Simulation summary

a Ga vacancy near the interface of SiO2 on the polar faces of Al0.25Ga0.75N (Al0.25Ga0.75N (000-1) N-face against SiO2, interface 2, 3.9 Å into Al0.25Ga0.75N, site bonded to 4 N) was studied in HSE06 hybrid DFT (remark: one site in one model), where its net spin moment, q = -3 equals 0.00 μ_B and its shortest N···N separation across the vacancy, charge state -3 equals 3.45 angstrom.
Sb-substituted 2H-WSe2 (P63/mmc, 2.08% of Se replaced, N_Sb = 6.7×10²⁰ cm⁻³) (layered bulk, neutral dopants in a periodic supercell, undoped r2SCAN+rVV10 lattice parameters, without SOC) was studied in r2SCAN on r2SCAN+rVV10 geometries (remark: the same calculation in HSE06 missed its lab check), where its optical hole mass with EF shifted rigidly in the undoped host bands to give the same hole count equals 0.858 m0 and its unscreened plasma energy of the undoped host in the rigid-band approximation at the same hole concentration equals 1.04 eV.
The metal atom (of those within 4 Å) whose 1s level changes most at interstitial H (charge +1) in amorphous In-Zn oxide (In:Zn = 1:3) was studied in LAK ΔSCF on r2SCAN geometries (remark: not checked against measurements; a learned potential made the glass; without the cell's charged background, about 0.2 eV higher per unit of positive charge; some sites include a lasting rearrangement of the glass), where its Zn 2p binding energy minus its mean value in the defect-free film (minimum over 25 Zn sites) equals -0.37 eV, its maximum ΔEB(Zn 2p) over 25 Zn-occupied sites, referenced to the mean for Zn in the defect-free film equals 0.97 eV, its Zn 2p core-level shift (CLS) averaged over the 5 sites with 3 O as bonded neighbours and referenced to the mean Zn binding energy in the defect-free film equals 0.58 eV and its Zn 2p core-level shift (CLS) averaged over the 20 sites with 4 O as bonded neighbours and referenced to the mean Zn binding energy in the defect-free film equals 0.15 eV.
Within r2SCAN+rVV10, the band of the O-H stretch of hydrogen-bonded OH bonded to Si (the higher in wavenumber of 2 such; one mode per cell) at the reacting site after the step Hf-O-H* + InMe3 → Hf-O-InMe2* + CH4 (earlier: HfCl4 binds at O-H and loses Cl as HCl, then H2O replaces the grafted group's Cl with OH, releasing HCl (three times)) on low-cristobalite SiO2(101) (single-silanol coverage: 4.9 nm⁻²) (cell area 1.6 nm²) (remark: not checked against measurements; the product may have lower forms) is found to have an IR intensity per cell with the field normal to the surface of 180 km/mol.